DFT results

Calculations on Li-for-W substitution in amorphous W₃₆Si₁₄N₅₀ (average over sites) with RPBE on r2SCAN geometries (remark: not checked against measurements; a learned potential made the glass; the glass settled further at some sites; sites were chosen for an easy hop of the host's atom) yield a barrier to hop into a neighbouring W vacancy of 0.30 eV.